First-principles data

Formula, System, Functional, Remark, Ground-state Bader charge of Si [e], Bader charge of Si with the core hole (hole charge included) [e]
dehydrated amorphous SiO2 surface exposing strained silicon atoms and bearing 1.4 free OH groups per square nanometer, "surface Si atom (bonded to 3 O, and to F of the adsorbate; 1.5 Å below the adsorbate-free surface's top heavy atom) beside reacted F2 (split into 2 × F (on Si)), 0.69 nm⁻² coverage", r²SCAN on r²SCAN+rVV10 geometries, "one small patch, and a learned potential made the glass; the surface is metastable, as it has a lower form; other products may be lower", 3.24, 3.51
hydrogen-passivated Si(100)-2×1 surface with a single H on every dimer atom, "surface Si atom (bonded to H and 2 Si, and to Ga of the adsorbate; 0.1 Å above the adsorbate-free surface's top heavy atom) beside reacted GaCl3 (inserted into a surface Si-Si bond), 0.85 nm⁻² coverage", r²SCAN on r²SCAN+rVV10 geometries, other products may be lower, 0.51, -0.56